DFT results

Task: estimate the SevenNet-l3i5 (machine-learned potential) result for orthorhombic Nb6Fe2CuNi in Fmm2.
Answer: maximum zone-centre phonon frequency ω_max of the modelled cell 299.9 cm-1 and excess enthalpy over a mechanical mixture of Fmmm Nb3FeCu and Fmmm Nb3FeNi -4.673 meV per atom

Task: estimate the r2SCAN result for the (010) surface plane of monoclinic NaAuSe2 in P2_1/c (12.5 Å thick film).
Answer: mean NN distance 2.578 Å, separation of the film's two opposite outermost atomic planes 11.18 Å and shortest interatomic distance 2.359 Å

Task: estimate the RPA@r2SCAN result for Mn3Al3Si2Ge in Fmm2.
Answer: excess enthalpy over a mechanical mixture of I4mm MnAlSi and I4mm MnAlGe 6.579 meV per atom

Task: estimate the r2SCAN result for the (001) surface of RbBeI3 in C2/m (6.0 Å film).
Answer: specific surface energy 0.1 J/m²

Q: What does PBEsol give for Ga5N3SeS2 in Pmm2?
A: The enthalpy of formation is -0.5 eV atom⁻¹.

Q: What does PBEsol give for Lu2S2Te in Immm (remark: doubtful: it relaxed to a cell whose proportions differ from the given one's by over 8%)?
A: The arithmetic mean of the Voigt and Reuss shear moduli is 28.00 GPa, the E_Hill is 70.98 GPa, the VRH Poisson's ratio is 0.268, the aggregate compressional wave velocity VP is 3.655 km s⁻¹, the transverse sound velocity vt of the polycrystalline aggregate is 2.059 km s⁻¹ and the Debye temperature derived from elastic moduli is 226.7 K.

Q: What does r2SCAN+rVV10 give for a neutral Sn vacancy in SrMnSn in P4/nmm (24-atom cell)?
A: The largest atomic spin magnetic moment is 4.414 μ_B.

Q: What does r2SCAN+rVV10 give for an Os_Fe center in tetragonal FeCo4Ga3 in P4/mmm (site fraction 1/4)?
A: The DOS within ~0.4 eV of EF is 0.412 states/eV per atom, the spin polarisation in the vicinity of the Fermi level is 15.69 % and the largest atomic spin magnetic moment is 3.132 μ_B.

Task: estimate the PET-MAD-S 1.6 (machine-learned potential) result for an Al_Pt center (site 1 of 5) in tetragonal NbPt12Zn3 in P4/mmm (site fraction 1/24).
Answer: substitution energy E_sub 0.1 eV

Q: What does HSE06 give for a S_Br center (site 2 of 3) in a sheet of AuAlClBr3 (site fraction 1/18)?
A: The calculated maximum bandgap in the neighbourhood of the Fermi energy is 2.719 eV, the calculated E_gap (HOMO-LUMO) is 1.632 eV, the cell spin magnetic moment is 1 μ_B and the largest atomic spin magnetic moment is 0.440 μ_B.

Task: estimate the r2SCAN result for the (010) surface plane of monoclinic Ba2CaMoO6 in C2/m (5.9 Å thick film) (remark: doubtful).
Answer: ionisation energy 4.9 eV

Task: estimate the r2SCAN result for the (11-20) surface plane of hexagonal ScZnIn in P6_3mc (4.5 Å thick film).
Answer: mean NN distance 2.830 Å, separation of the film's two opposite outermost atomic planes 2.862 Å and shortest interatomic distance 2.827 Å

Q: What does rev-vdW-DF2 give for a N_B center in CeCo4B4-type YRh4B4 (site fraction 1/16) (remark: doubtful: it includes the strain energy of another functional's geometry)?
A: The substitution energy E_sub is 1.2 eV.

Task: estimate the r2SCAN+D3(BJ) result for a two-dimensional structure of rhombohedral HfSeHBr in R3m (1-layer).
Answer: electron effective mass 1.23 mₑ

Task: estimate the BEEF-vdW result for a (11-20) film of Ir2CoAl (about 8 Å thick, with Ag for the outermost Al).
Answer: WF 4.9 eV

Q: What does HISS give for the (11-20) surface plane of trigonal La3Bi2S in P-3m1 (6.7 Å thick film)?
A: The DOS within ~0.2 eV of EF is 0.319 states/eV per atom.